First-principles data

compound, symmetry, system, functional, remark, result
zinc-blende AlAs, F-43m, "O on As's site next to O on As's site, charge +2, C2v symmetry, local vibrational mode: the 9th highest of 10 found about its light atoms, in a phonon gap", r2SCAN, "its lab check passed, but had no case like this; further local modes may be missing", harmonic wavenumber 239 cm-1; harmonic wavenumber (¹⁸O in place of ¹⁶O at both of the defect's O) 237 cm-1
(0001)-oriented β-Si₃N₄ with 6.0 NH₂ and 6.0 NH surface species per nm², -, "band of the rock of CH3 bonded to N (mixed with the antisymmetric N-C stretch of CH3 bonded to N; the 4th highest in wavenumber of 4 such; one mode per cell) at the reacting site after the step N-H* + SiMe2(NMe2)2 → N-SiMe2(NMe2)* + HNMe2, 1.5 nm² supercell", PBEsol, such values missed their lab check in r2SCAN+rVV10; the product may have lower forms, harmonic wavenumber 1038 cm-1
low-cristobalite SiO₂(101) (single-silanol coverage: 4.9 nm⁻²), -, "band of the wag of CH2 bonded to C and N (mixed with the umbrella of CH3 bonded to C; the lower in wavenumber of 2 such; one mode per cell) at the reacting site after the step O-H* + SiMe3(NEt2) → O-SiMe2(NEt2)* + CH4, 1.6 nm² supercell", rev-vdW-DF2, such values missed their lab check in r2SCAN+rVV10; the product may have lower forms, harmonic wavenumber 1341 cm-1
4H-SiC, P6₃mc, "Ga–C defect pair (Ga_Si–Cᵢ), 4H polytype, charge 0, Cs symmetry, local vibrational mode: the only one, mainly a stretch of C-C", PBEsol at r2SCAN's lattice, -, harmonic wavenumber 1749 cm-1
"GaN(101̄0), clean surface", -, "band of the rock of CH3 bonded to Si (the highest in wavenumber of 3 such; 3 modes per cell) at the reacting site after the step SiMe3(NMe2) → SiMe3* + NMe2*, 1.0 nm² supercell", r2SCAN+rVV10, the product may have lower forms, harmonic wavenumber (intensity-weighted mean) 836 cm-1; harmonic wavenumber with D in place of H 709 cm-1
bare Ru(0001), -, "band of the bend of CH bonded to two C and Ru (mixed with the C-C stretch of CH bonded to two C and Ru; the highest in wavenumber of 6 such; 2 modes per cell) at the reacting site before the step C5H5* → C5H4* + H* (earlier: Cp is adsorbed alone), 1.0 nm² cell", PBEsol, such values missed their lab check in r2SCAN+rVV10, harmonic wavenumber (intensity-weighted mean) 1319 cm-1
tetragonal SnO, -, "F–H defect pair (F_O–Hᵢ), charge 0, C2 but nearly C2v symmetry, local vibrational mode: the 2nd highest of 3", HSE06 at r2SCAN's lattice, -, harmonic wavenumber 775 cm-1
ordered Hf₀.₅Zr₀.₅O₂, Pc, "substitutional N impurity at the O site (NO), polar orthorhombic phase, Hf and Zr in alternate (001) planes, charge +2, at a 3-fold site of O, C1 symmetry, local vibrational mode: the only one, mainly a stretch of O-N", PBEsol at r2SCAN's lattice, "its lab check passed, but had no case like this", harmonic wavenumber 985 cm-1
theta-Al₂O₃, -, "substitutional N impurity at the O site (NO), charge +2, at a 3-fold site of O, C1 symmetry, local vibrational mode: the only one, mainly a stretch of O-N", HSE06 at r2SCAN's lattice, "its lab check passed, but had no case like this", harmonic wavenumber 1127 cm-1
otherwise H-covered Si(001)-2×1, -, "gain peak (mostly the antisymmetric Ge-H stretch of GeH3 bonded to Ge) in the infrared difference spectrum (after less before, reacting groups only, field normal to the surface, 20 cm-1 line width) of the step Ge2H6(g) → Ge2H5* + H* (at the two atoms of one dimer (bare Ge and bare Ge)), 2.4 nm² cell", r2SCAN+rVV10, the product may have lower forms, harmonic wavenumber 2147 cm-1
a-InGaZnO₄ surface at a coverage of 6.9 OH/nm², -, "loss peak (mostly the O-H stretch of hydrogen-bonded OH bonded to two Zn) in the infrared difference spectrum (after less before, reacting groups only, field normal to the surface, 20 cm-1 line width) of the step O-H* + O-SiH2(NHtBu)* → (O)2SiH2* + tBuNH2 (earlier: SiH2(NHtBu)2 binds at O-H and loses NHtBu as tBuNH2), 1.2 nm² supercell", r2SCAN+rVV10, "such values missed their lab check in r2SCAN+rVV10; one small patch, and a learned potential made the glass; the product may have lower forms", harmonic wavenumber 3670 cm-1
hexagonal La₂O₃, -, "N–N defect pair (NO–NO), charge +4, at a 4-fold site of O, Ci but nearly C2h symmetry, local vibrational mode: the only one, mainly a stretch of N-N", RPBE at r2SCAN's lattice, "its lab check passed, but had no case like this", harmonic wavenumber 2154 cm-1
α-Ge, -, "Al–C defect pair (AlGe–CGe), at the measured lattice, charge -1, C3v symmetry, local vibrational mode: the highest of 4, mainly a stretch of Al-C", PBEsol, -, "harmonic wavenumber (64-site cell, one k-point) 588 cm-1"
c-BN, -, "Mg–H defect pair (Mg_B–Hᵢ), charge 0, nearly C3v symmetry, local vibrational mode: the only one, mainly a stretch of N-H", r2SCAN, -, harmonic wavenumber 3617 cm-1; harmonic wavenumber (D in place of the defect's H) 2639 cm-1; harmonic wavenumber (¹⁵N in place of ¹⁴N at an N 0.99 Å from the defect's H) 3610 cm-1
"Si₀.₅Ge₀.₅(100) dimer row with OH on Si and H on Ge in every dimer, alternating side to side", -, "band of the Ge-H stretch of GeH bonded to three Si (one mode per cell) at the reacting site before the step O-H* + SiMe3(NMe2) → O-SiMe3* + HNMe2, 1.2 nm² supercell", PBEsol, one random arrangement of the alloy, harmonic wavenumber 1985 cm-1
2H-WSe2, P63/mmc, "N on Se's site next to N on Se's site, 2H polytype, at the measured lattice, charge 0, Cs symmetry, local vibrational mode: the highest of 8, shared by the defect's N and N", r2SCAN, -, harmonic wavenumber 606 cm-1; harmonic wavenumber (¹⁵N in place of ¹⁴N at both of the defect's N) 586 cm-1